Calculated properties

GdBi<sub>2</sub>O<sub>4</sub>I (space group P4/mmm) by DFT (r2SCAN) => antiferromagnetic transition temperature 0.29 K
Rb<sub>2</sub>MoO<sub>2</sub>F<sub>4</sub> (space group Ama2), vanadium-for-molybdenum substitution, in the growth that favours it most by r2SCAN with HSE06 band edges => formation energy E<sub>f</sub> of the defect with charge 0 for a Fermi level at the top of the valence band 1.82 eV, formation energy E<sub>f</sub> of the defect with charge -1 for a Fermi level at the top of the valence band 4.13 eV
Ga<sub>7</sub>Se<sub>10</sub> (space group R32) by r2SCAN with spin–orbit coupling (remark: The holes are so heavy that they may hop rather than move in bands, which the calculation assumes) => intrinsic conductivity per unit relaxation time (σ/τ) at T = 900 K 2.8e-05 ×10¹⁸ per Ω m s
Na<sub>2</sub>FeOsO<sub>6</sub> (space group C2/m) by DFT (r2SCAN) => spin-wave stiffness coefficient 74 meV Å², exchange stiffness A 1.1 pJ/m
CsAuSe<sub>2</sub>S (space group C2/c) by r2SCAN+rVV10 => electric field gradient (EFG) V<sub>zz</sub> at gold nuclei -48.6 ×10²¹ V/m², asymmetry parameter η of the Au EFG tensor 0.07
RhAuIn2 (space group P4/mmm), 197Au Mössbauer spectrum by DFT (r2SCAN) => Au quadrupole splitting 0.52 mm/s, electric field gradient (EFG) V<sub>zz</sub> at gold nuclei 4.89 ×10²¹ V/m², asymmetry parameter η of the Au EFG tensor 0.00
K<sub>2</sub>EuCuCl<sub>6</sub> (space group P-1) by r2SCAN+U+rVV10 => 5d-projected local density of states at the Fermi level per eV per europium atom 0.032, 4f-projected local density of states at the Fermi level per eV per europium atom 2.57, 3d-projected local density of states at the Fermi level per eV per copper atom 0.85, 3p-projected local density of states at the Fermi level per eV per chlorine atom 0.092
ordered Hg<sub>0.5</sub>Zn<sub>0.5</sub>Te (space group P-4m2), mercury interstitial by hybrid DFT (HSE06) (remark: further charges may be stable) => trap level E<sub>t</sub> − E<sub>v</sub> (2+/0) 0.89 eV, trap depth E<sub>c</sub> − E<sub>t</sub> (2+/0) 0.08 eV
MgO (magnesia) (space group P6<sub>3</sub>/mmc), negative charge carriers (e⁻) by HSE06 with spin–orbit coupling => (PF/τ)_max (600 K) 6.7 ×10¹⁰ W/(m K² s), (PF/τ)_max (900 K) 11 ×10¹⁰ W/(m K² s)
Sr2CoTaO6 (space group Fm-3m), at 600 K by r2SCAN+U => wavenumber below which modes carry 50% of the heat in a polycrystal with 100 nm grains 144 cm⁻¹, wavenumber below which modes carry 90% of the heat in a polycrystal with 100 nm grains 394 cm⁻¹
ordered Y<sub>3</sub>Mg<sub>0.5</sub>Zn<sub>0.5</sub> (space group I4/mmm) by DFT (r2SCAN) => electric field gradient (EFG) V<sub>zz</sub> at magnesium nuclei -0.60 ×10²¹ V/m², size of the Mg NMR quadrupolar coupling C<sub>Q</sub> 2.90 MHz, Mg NQR frequency ν<sub>NQR</sub> (highest line) 0.869 MHz, electric field gradient (EFG) V<sub>zz</sub> at zinc nuclei -0.25 ×10²¹ V/m², size of the Zn NMR quadrupolar coupling C<sub>Q</sub> 0.726 MHz, Zn NQR frequency ν<sub>NQR</sub> (highest line) 0.218 MHz
Ca(111) on ZrO2(001) (tetragonal zirconia structure) by r2SCAN+rVV10 (remark: this method failed its lab check) => adhesion work (no more than twice the surface energy of the metal) 1.00 J/m^2
CuIn<sub>2</sub>SeS<sub>3</sub> (space group P1) by DFT (r2SCAN) => one-dimensional r.m.s. amplitude of vibration of copper atoms at 0 K 0.053 angstrom, one-dimensional r.m.s. amplitude of vibration of indium atoms at 0 K 0.044 angstrom, one-dimensional r.m.s. amplitude of vibration of selenium atoms at 0 K 0.047 angstrom, one-dimensional r.m.s. amplitude of vibration of sulfur atoms at 0 K 0.056 angstrom
Mn<sub>2</sub>RuIr (space group P4/mmm) by DFT (r2SCAN) => asymmetry parameter η of the Mn EFG tensor 0.71, electric field gradient (EFG) V<sub>zz</sub> at ruthenium nuclei 2.47 ×10²¹ V/m²
La<sub>2</sub>CoIrN (space group P4/mmm), 193Ir nuclear gamma resonance (NGR) spectrum by DFT (r2SCAN) => Ir quadrupole splitting -0.07 mm/s
aragonite-type barium carbonate, sulfur-for-oxygen substitution, site 4c at 0.09 0.25 0.6, in the growth that favours it most by r2SCAN with HSE06 band edges (remark: further charges may be stable) => formation energy ΔE<sub>f</sub> with the Fermi level at the center of the bandgap 0.85 eV
VWCr<sub>2</sub> (space group P4/mmm) by DFT (r2SCAN) => stiffness coefficient c<sub>44</sub> 61.2 GPa
Y<sub>2</sub>Sc<sub>2</sub>CSb<sub>2</sub> (space group I4/mmm) by DFT (r2SCAN) => Curie point T<sub>c</sub> 131 K, magnetic transition temperature from mean-field theory (MFT) 170 K, Curie–Weiss temperature 170 K, width of the magnon spectrum 356 meV
a-As–Te (16 at.% As and 84 at.% Te) by DFT (r2SCAN) => static relative permittivity ε<sub>r</sub> 29.731
CaHgSn (space group P63/mmc) by DFT (r2SCAN) => electric field gradient (EFG) V<sub>zz</sub> at mercury nuclei 36.8 ×10²¹ V/m², asymmetry parameter η of the Hg EFG tensor 0.00
FePt<sub>2</sub>Sn<sub>4</sub> (space group R-3m) by r2SCAN with spin–orbit coupling => Fe orbital moment for magnetization along [0.50 1 −0.02] 0.071 μ_B, Pt orbital moment for magnetization along [0.50 1 −0.02] 0.008 μ_B
NiPt (space group P4/nmm) by DFT (r2SCAN) => electric field gradient (EFG) V<sub>zz</sub> at platinum nuclei 2.38 ×10²¹ V/m², asymmetry parameter η of the Pt EFG tensor 0.00
Sc3Au2In (space group P4/mmm), 197Au Mössbauer spectrum by DFT (r2SCAN) => Au quadrupole splitting 0.35 mm/s, electric field gradient (EFG) V<sub>zz</sub> at gold nuclei 3.32 ×10²¹ V/m², asymmetry parameter η of the Au EFG tensor 0.00
Fm-3m HoAs(100) on Cm B4C(010) by r2SCAN+rVV10 => interface dipole -1.12 eV
Na<sub>2</sub>Mn<sub>2</sub>RhO<sub>6</sub> (space group C2/m) by hybrid DFT (HSE06) => calculated bandgap energy 1.01 eV
CuC<sub>3</sub>NH<sub>4</sub>I (space group P-1), sulfur-for-nitrogen substitution, in equilibrium with the phases into which the crystal would decompose by r2SCAN+rVV10 with HSE06 band edges => formation energy E<sub>f</sub> of the defect with charge 0 for a Fermi level at the top of the valence band 1.10 eV
MoFe<sub>3</sub>Ir<sub>12</sub> (space group P4/mmm) by DFT (r2SCAN) => electric field gradient (EFG) V<sub>zz</sub> at molybdenum nuclei -0.23 ×10²¹ V/m², asymmetry parameter η of the Mo EFG tensor 0.75, size of the Mo NMR quadrupolar coupling C<sub>Q</sub> 0.124 MHz, Mo NQR frequency ν<sub>NQR</sub> (highest line) 0.034 MHz
Ag<sub>2</sub>HfF<sub>6</sub> (space group P-62m), oxygen-for-fluorine substitution, site 3f at 0.23 0 0 by r2SCAN with HSE06 band edges (remark: further charges may be stable) => classical barrier height E<sub>b</sub> for radiationless electron capture at defect charge 0 0.23 eV
ordered Ag<sub>2</sub>Te<sub>0.75</sub>Se<sub>0.25</sub> (space group P1), holes by r2SCAN with spin–orbit coupling (remark: The undoped crystal's own electrons and holes change the coefficient by 10 μV/K or more up to 10¹⁹ per cm³ at 600 K and up to 10²⁰ at 900 K, and the second set's often at heavier doping and lower temperature too. Those values, of which some even have their sign reversed, hang on the gap, and on giving electrons and holes the same relaxation time. r2SCAN usually makes a gap too narrow. HSE06 gives these bands a gap of 0.56 eV) => Seebeck coefficient at 900 K and a carrier concentration of 1e+19 cm⁻³ -16 μV/K
R-3 Ba<sub>2</sub>BiSbO<sub>6</sub>(11-20) covered by Cmcm LaRh(010) by r2SCAN+rVV10 with HSE06 band edges (remark: this method failed a lab check: a barrier's change between two metals on one substrate) => n-type Schottky barrier height 0.74 eV
Ca<sub>2</sub>CoPt<sub>4</sub>Ge<sub>3</sub> (space group P-4m2) by DFT (r2SCAN) => size of the Co NMR quadrupolar coupling C<sub>Q</sub> 13.2 MHz, Co NQR frequency ν<sub>NQR</sub> (highest line) 2.82 MHz
NbMnP<sub>2</sub> (space group Pnma) by r2SCAN with spin–orbit coupling => magnetic anisotropy energy density 0.081 MJ/m³, MAE 0.030 meV per magnetic atom